First-principles data

Calculations on an O atom (bonded to 1 In, 2 Ga and 1 Zn; 2.62 Å from the defect) at interstitial H (charge +1; as a hydroxyl; nearest metals Ga at 2.3 Å, In at 2.5 Å, Zn at 2.5 Å, In at 2.8 Å and In at 3.4 Å) in amorphous InGaZnO₄ with HSE06 on r²SCAN geometries (remark: such values missed their lab check; a learned potential made the glass; includes a lasting rearrangement of the glass) yield a C_Q (e²qQ/h) of ¹⁷O of -4.14 MHz. With LAK on r²SCAN geometries, we obtain for an O atom (bonded to 1 Ga and 3 Zn; 3.61 Å from the defect) at an O vacancy holding two H (charge +2; as one H on metal and a hydroxyl; the missing O was bonded to 1 Ga and 3 Zn; nearest metals Ga at 1.7 Å, Zn at 2.1 Å, Zn at 2.1 Å, Zn at 2.3 Å and Zn at 3.4 Å) in amorphous Ga-Zn oxide (Ga:Zn = 1:5) (remark: such values missed their lab check; a learned potential made the glass) a C_Q (e²qQ/h) of ¹⁷O of 1.52 MHz. With r²SCAN, we obtain for an O atom (bonded to 3 In and 1 Zn; 3.72 Å from the defect) at interstitial H (charge -1; as a hydroxyl; nearest metals Zn at 2.4 Å, Zn at 2.4 Å, Zn at 2.5 Å, In at 2.5 Å and In at 3.1 Å) in a-In-Zn-O (cation ratio In:Zn = 5:1) (remark: such values missed their lab check; a learned potential made the glass; metals trap two of the electrons, and in HSE06 such forms are almost never as stable as charge +1; includes a lasting rearrangement of the glass) a C_Q (e²qQ/h) of ¹⁷O of 2.01 MHz and a quadrupolar asymmetry of 0.32. Calculations on an O atom (bonded to 2 Ga and 2 Zn; 2.73 Å from the defect) at an O vacancy (charge +2; the missing O was bonded to 4 Zn; nearest metals Zn at 1.8 Å, Zn at 2.1 Å, Zn at 2.4 Å, Zn at 2.5 Å and Ga at 3.0 Å) in amorphous Ga-Zn oxide (Ga:Zn = 1:1) with r²SCAN (remark: such values missed their lab check; a learned potential made the glass) yield a C_Q (e²qQ/h) of ¹⁷O of 3.08 MHz and a quadrupolar asymmetry of 0.27. Calculations on an O atom (bonded to 4 In; 3.26 Å from the defect) at interstitial H (charge -1; as a hydroxyl; nearest metals In at 2.7 Å, In at 2.8 Å, In at 2.9 Å, In at 3.2 Å and In at 3.7 Å) in amorphous In₂O₃ with HSE06 on r²SCAN geometries (remark: such values missed their lab check; a learned potential made the glass; metals trap two of the electrons, and in HSE06 such forms are almost never as stable as charge +1) yield a C_Q (e²qQ/h) of ¹⁷O of -4.08 MHz. With r²SCAN, we obtain for an O atom (neighbours In at 2.07 Å (which has 5 O), In at 2.13 Å (6 O), In at 2.15 Å (6 O), In at 2.54 Å (4 O); 3.6 Å from the defect) at an O vacancy holding one H (charge -1; as H on metal; the missing O was bonded to 1 In and 2 Ga; nearest metals Ga at 1.7 Å, In at 1.8 Å, Ga at 2.1 Å, Ga at 3.0 Å and Ga at 3.5 Å) in non-crystalline In–Ga–Zn oxide with [In]:[Ga]:[Zn] = 2:3:1 (remark: such values missed their lab check; a learned potential made the glass; the structure isn't a minimum in HSE06; metals trap two of the electrons, and in HSE06 such forms are almost never as stable as charge +1; includes a lasting rearrangement of the glass) a C_Q (e²qQ/h) of ¹⁷O of 2.23 MHz and a quadrupolar asymmetry of 0.24. With HSE06 on r²SCAN geometries, we obtain for an O atom (bonded to 3 In and 1 Ga; 2.73 Å from the defect) at an O vacancy (charge +2; the missing O was bonded to 3 In and 1 Ga; nearest metals In at 2.2 Å, Ga at 2.2 Å, In at 2.3 Å, In at 2.5 Å and In at 3.3 Å) in a-In-Ga-O (cation ratio In:Ga = 3:1) (remark: such values missed their lab check; a learned potential made the glass; the structure isn't a minimum in HSE06) a C_Q (e²qQ/h) of ¹⁷O of 2.24 MHz. Calculations on an O atom (bonded to 1 In, 2 Ga and 1 Zn at 1.83 to 2.33 Å) in amorphous In-Ga-Zn oxide (In:Ga:Zn = 1:3:2) (defect-free, quenched sample 8) with LAK on r²SCAN geometries (remark: such values missed their lab check; a learned potential made the glass) yield a C_Q (e²qQ/h) of ¹⁷O of 1.88 MHz. Calculations on an O atom (bonded to 1 In and 2 Ga; 2.76 Å from the defect) at an O vacancy (charge +2; the missing O was bonded to 2 In and 1 Ga; nearest metals Ga at 2.0 Å, In at 2.3 Å, In at 2.5 Å, Ga at 2.7 Å and In at 3.0 Å) in a-In-Ga-O (cation ratio In:Ga = 2:1) with HSE06 on r²SCAN geometries (remark: such values missed their lab check; a learned potential made the glass) yield a C_Q (e²qQ/h) of ¹⁷O of -4.14 MHz. Calculations on an O atom (bonded to 3 In and 1 Ga at 1.87 to 2.43 Å) in non-crystalline In–Ga–Zn oxide with [In]:[Ga]:[Zn] = 5:1:6 (pristine structure from quench run 7) with LAK on r²SCAN geometries (remark: such values missed their lab check; a learned potential made the glass) yield a C_Q (e²qQ/h) of ¹⁷O of -3.49 MHz. With LAK on r²SCAN geometries, we obtain for an O atom (bonded to 1 Ga and 3 Zn at 1.86 to 2.11 Å) in a-Ga-Zn-O (cation ratio Ga:Zn = 1:2) (pristine structure from quench run 5) (remark: such values missed their lab check; a learned potential made the glass; the sign means little, as η is near 1) a C_Q (e²qQ/h) of ¹⁷O of -2.03 MHz. Calculations on an O atom (bonded to 1 In and 3 Zn; 3.19 Å from the defect) at an O vacancy holding two H (charge +2; as one H on metal and a hydroxyl; the missing O was bonded to 2 In and 2 Zn; nearest metals Zn at 1.9 Å, In at 2.4 Å, Zn at 2.7 Å, In at 2.7 Å and Zn at 3.1 Å) in amorphous In-Zn oxide (In:Zn = 1:2) with r²SCAN (remark: such values missed their lab check; a learned potential made the glass) yield a C_Q (e²qQ/h) of ¹⁷O of -2.94 MHz and a quadrupolar asymmetry of 0.79.